{"compound": "gas-phase dissociative ionization e⁻ + GeMe(NH2)3 → Ge(NH2)3 + CH3⁺ + 2 e⁻", "method": "B2GP-PLYP-D3(BJ)//ωB97X-D3(BJ)", "remark": "not checked against measurements", "0 K thermochemical limit for the reaction [eV]": 13.07}
{"compound": "the gas-phase dissociative electron attachment e⁻ + Ta(SiMe3)Cl4 → Ta(SiMe3)Cl3 + Cl⁻", "method": "r2SCAN-D4//ωB97X-D3(BJ)", "remark": "not checked against measurements", "0 K thermochemical limit for the reaction [eV]": 0.45}
{"compound": "the gas-phase ion-pair formation e⁻ + BCl2(NEtMe) → BCl(NEtMe)⁺ + Cl⁻ + e⁻", "method": "ωB97M-V//ωB97X-D3(BJ)", "remark": "not checked against measurements", "0 K thermochemical limit for the reaction [eV]": 7.78}
{"compound": "fragmentation of a free Mg(O2CH) molecule into Mg⁺ + O2CH⁻ by inelastic electron scattering", "method": "B2GP-PLYP-D3(BJ)//ωB97X-D3(BJ)", "remark": "not checked against measurements", "0 K thermochemical limit for the reaction [eV]": 7.81}
{"compound": "gas-phase dissociative electron attachment e⁻ + PH2(OtBu) → PH2 + OtBu⁻", "method": "r2SCAN-D4//ωB97X-D3(BJ)", "remark": "not checked against measurements", "0 K thermochemical limit for the reaction [eV]": 1.35}
{"compound": "gas-phase dissociative ionization e⁻ + Ru(PhEt)(chd) → Ru(chd)⁺ + PhEt + 2 e⁻", "system": "PhEt: ethylbenzene, chd: 1,3-cyclohexadiene", "method": "PBE0-D3(BJ)//ωB97X-D3(BJ)", "remark": "not checked against measurements", "0 K thermochemical limit for the reaction [eV]": 9.18}
{"compound": "gas-phase ion-pair formation e⁻ + MoO2Cl(NEtMe) → MoOCl(NEtMe)⁺ + O⁻ + e⁻", "method": "r2SCAN-D4//ωB97X-D3(BJ)", "remark": "not checked against measurements", "0 K thermochemical limit for the reaction [eV]": 12.42}
{"compound": "gas-phase dissociative ionization e⁻ + Me-amd → CH3NC(CH3)NCH2⁺ + H + 2 e⁻", "system": "parent molecule: the neutral radical of the N,N'-dimethylacetamidinato ligand", "method": "ωB97M-V//ωB97X-D3(BJ)", "remark": "not checked against measurements", "0 K thermochemical limit for the reaction [eV]": 10.10}
{"compound": "the gas-phase dissociative ionization e⁻ + Zr(CH2SiMe3)Cl3 → ZrCl3 + CH2SiMe3⁺ (rearranged) + 2 e⁻", "method": "PBE0-D3(BJ)//ωB97X-D3(BJ)", "remark": "not checked against measurements", "0 K thermochemical limit for the reaction [eV]": 9.52}
{"compound": "O⁻ formation from gaseous Ru(O)H by electron-induced ion-pair dissociation, leaving RuH⁺", "method": "B2GP-PLYP-D3(BJ)//ωB97X-D3(BJ)", "remark": "not checked against measurements; a ground state's spin is unsure", "0 K thermochemical limit for the reaction [eV]": 11.93}
{"compound": "dissociative ionization of gaseous TeO by electron impact to give Te + O⁺ + 2 e⁻", "method": "ωB97M-V//ωB97X-D3(BJ)", "remark": "not checked against measurements", "0 K thermochemical limit for the reaction [eV]": 17.35}
{"compound": "gas-phase electron-impact dissociative ionization SOI2 + e⁻ → O⁺ + SI2 + 2e⁻", "method": "PBE0-D3(BJ)//ωB97X-D3(BJ)", "remark": "not checked against measurements", "0 K thermochemical limit for the reaction [eV]": 17.74}
{"compound": "F⁻ formation from gaseous ZnFI by electron-induced ion-pair dissociation, leaving ZnI⁺", "method": "ωB97M-V//ωB97X-D3(BJ)", "remark": "not checked against measurements", "0 K thermochemical limit for the reaction [eV]": 10.04}
{"compound": "e + SiH2Br2 → H + SiHBr2+ + 2e (dissociative ionization, gas phase)", "method": "ωB97M-V//ωB97X-D3(BJ)", "remark": "not checked against measurements", "0 K thermochemical limit for the reaction [eV]": 11.37}
{"compound": "gas-phase ion-pair formation e⁻ + Al(vinyl) → Al⁺ + C2H3⁻ + e⁻", "method": "r2SCAN-D4//ωB97X-D3(BJ)", "remark": "not checked against measurements", "0 K thermochemical limit for the reaction [eV]": 8.86}
{"compound": "gas-phase dissociative ionization e⁻ + Si(NMe2)3(NEtMe) → Si(NMe2)3 + NEtMe⁺ (rearranged) + 2 e⁻", "method": "ωB97M-V//ωB97X-D3(BJ)", "remark": "not checked against measurements", "0 K thermochemical limit for the reaction [eV]": 9.51}